LDA predicts that a thin film exposing the (110) face of BN (boron nitride) (~9 Å thick, outermost B replaced by In) has a work function of 4.3 eV.
PBEsol predicts that zinc-blende cadmium oxide(110) (5.4 Å thick) has a mean distance to the nearest neighbour of 2.100 Å and a distance between the film's outermost nuclei of 3.594 Å.
PBEsol predicts that a neutral missing Al atom (site 2 of 3) in Al₅As₄Sb (space group I4̄m2) (relative to the pure elements, supercell of 30 atoms) has a defect formation energy of 3.9 eV.
WC predicts that In₂AsBr₃ (space group P4/mmm) has a density of states within about 0.4 eV of the Fermi level of 0.489 states/eV per atom.
BLYP+D3 gives neutral H in an interstitial position in layered hexagonal aluminum nitride (space group P6₃/mmc) (48-atom supercell) a net spin moment of the cell of 1 μB and a largest spin moment on one atom of 0.410 μB.
PBEsol gives AlGa₂InO₆ (space group R3) an energy of formation of -2.1 eV per atom.
HSE06@PBE gives GaAl4P3As2 (space group Imm2) a calculated smallest direct gap of 2.142 eV.
optB88-vdW gives a Sn atom occupying a Zn lattice site in ZnLi₃ (space group Fm3̄m) (sublattice concentration 1/8) a density of states within about 0.4 eV of the Fermi level of 0.405 states/eV per atom.
HSE06 gives GaB₃SbP₃ (space group R3m) (remark: doubtful: it includes the strain energy of another functional's geometry) an energy of mixing from GaB3P4 and GaB3Sb4 in the P-43m structure of 95.83 meV/atom.
r2SCAN predicts that a neutral missing Ge atom (4-fold site) in RhLaGe₃ (space group Fmm2) (+1.2% biaxial strain in the (110) plane of the ordered structure, 25-atom supercell, referenced to the pure elements) (remark: doubtful: it includes the strain energy of another functional's geometry) has a defect formation energy of 1.8 eV.
PBEsol gives NbTiN₂(001) (space group I4₁/amd) (8.6 Å thick) a mean distance to the nearest neighbour of 2.107 Å, a distance between the film's outermost nuclei of 6.778 Å and a shortest distance between two atoms of 2.030 Å.
r2SCAN+D3(BJ)-ATM predicts that Zr₂S₃O (space group Pmc2₁) has an energy of formation of -2.2 eV per atom.